Simulation summary

compound, case, functional, remark, result
freestanding (100)-oriented tetragonal HfO2 (P42/nmc) thin film with a thickness of 8 cation layers, "indexed on a 3.6 × 3.6 × 5.2 Å cell, with 1 HF taken up on each face per 37 Å² cell", r2SCAN+rVV10, not checked against measurements; it may have no barrier to the lower form; only metastable, "cation interlayer relaxation Δd_1,2 vs. bulk (counted from the surface inward, top and bottom averaged) -18.7 %; cation interlayer relaxation Δd_2,3 vs. bulk (counted from the surface inward, top and bottom averaged) 13.7 %; cation interlayer relaxation Δd_3,4 vs. bulk (counted from the surface inward, top and bottom averaged) -8.0 %; cation interlayer relaxation Δd_4,5 vs. bulk (counted from the surface inward, top and bottom averaged) 7.7 %"
a free-standing (001) film of 12 cation layers cut from polar orthorhombic (Pca21) ZrO2, "polar axis c, bare, faces named by its polarization as cut", r2SCAN+rVV10, "this method missed its lab check; the film left that phase as it relaxed, and what it became depends on the search", relative change in interlayer spacing from the bulk value for cation layers 1 and 2 (layer 1 at the positive face of the polarisation) -10.5 %; relative change in interlayer spacing from the bulk value for cation layers 2 and 3 (layer 1 at the positive face of the polarisation) 12.1 %; relative change in interlayer spacing from the bulk value for cation layers 3 and 4 (layer 1 at the positive face of the polarisation) -8.8 %; relative change in interlayer spacing from the bulk value for cation layers 4 and 5 (layer 1 at the positive face of the polarisation) 11.9 %; relative change in interlayer spacing from the bulk value for cation layers 5 and 6 (layer 1 at the positive face of the polarisation) -8.5 %; relative change in interlayer spacing from the bulk value for cation layers 6 and 7 (layer 1 at the positive face of the polarisation) 11.9 %
a free-standing (100) film of 6 cation layers cut from polar orthorhombic (Pca21) Hf0.5Zr0.5O2, "polar axis c, Hf and Zr in alternate planes, with 2 HCl taken up on each face per 26 Å² cell", r2SCAN+rVV10, not checked against measurements, relative change in interlayer spacing from the bulk value for cation layers 1 and 2 (layer 1 at the positive face of the polarisation) 0.7 %; relative change in interlayer spacing from the bulk value for cation layers 2 and 3 (layer 1 at the positive face of the polarisation) 0.3 %; relative change in interlayer spacing from the bulk value for cation layers 3 and 4 (layer 1 at the positive face of the polarisation) 0.1 %; relative change in interlayer spacing from the bulk value for cation layers 4 and 5 (layer 1 at the positive face of the polarisation) 0.3 %; relative change in interlayer spacing from the bulk value for cation layers 5 and 6 (layer 1 at the positive face of the polarisation) 0.9 %
"free-standing α-Al2O3(11-20) thin film (corundum, R-3c, 6 cation layers)", "indexed on a 4.8 × 4.8 × 13.0 Å cell, with 2 NH3 taken up on each face per 36 Å² cell", r2SCAN+rVV10, not checked against measurements, "cation interlayer relaxation Δd_1,2 vs. bulk (counted from the surface inward, top and bottom averaged) 0.1 %; cation interlayer relaxation Δd_2,3 vs. bulk (counted from the surface inward, top and bottom averaged) 0.2 %; cation interlayer relaxation Δd_3,4 vs. bulk (counted from the surface inward, top and bottom averaged) -0.1 %"
a free-standing (100) film of 10 cation layers cut from brookite (Pbca) TiO2, "indexed on a 9.2 × 5.4 × 5.1 Å cell, bare", r2SCAN+rVV10, this method missed its lab check, "cation interlayer relaxation Δd_1,2 vs. bulk (counted from the surface inward, top and bottom averaged) -3.4 %; cation interlayer relaxation Δd_2,3 vs. bulk (counted from the surface inward, top and bottom averaged) -0.1 %; cation interlayer relaxation Δd_3,4 vs. bulk (counted from the surface inward, top and bottom averaged) -0.5 %; cation interlayer relaxation Δd_4,5 vs. bulk (counted from the surface inward, top and bottom averaged) -0.1 %; cation interlayer relaxation Δd_5,6 vs. bulk (counted from the surface inward, top and bottom averaged) -0.1 %"
a free-standing (001) film of 6 cation layers cut from β (C2/m) Ga2O3, "indexed on a 12.2 × 3.0 × 5.8 Å cell, 2×1 cell, with 2 × (O replaced by 2 F) on each face per 37 Å² cell", r2SCAN+rVV10, not checked against measurements, "cation interlayer relaxation Δd_1,2 vs. bulk (counted from the surface inward, top and bottom averaged) 0.1 %; cation interlayer relaxation Δd_2,3 vs. bulk (counted from the surface inward, top and bottom averaged) 0.1 %; cation interlayer relaxation Δd_3,4 vs. bulk (counted from the surface inward, top and bottom averaged) -0.1 %"